{"compound": "ZrS3 on WSe2", "method": "HSE06 with r2SCAN's spin-orbit shift", "calculated lower sheet's gap [eV]": 1.720, "calculated upper sheet's gap [eV]": 2.013}